Task: estimate the PBEsol ΔSCF on r2SCAN+rVV10 geometries result for a surface Zn atom (bonded to 3 O, and to O of the adsorbate; 0.1 Å above the adsorbate-free surface's top heavy atom) beside the adsorbed product of the step MeOH → OMe* + H* (MeOH dissociates at a bond to H) on ZnO(10-10) (wurtzite, clean surface) (coverage 0.75 × 10¹⁴ cm⁻²) (remark: the product may have lower forms).
Answer: Zn 2p3/2 binding energy shift relative to the substrate peak 0.09 eV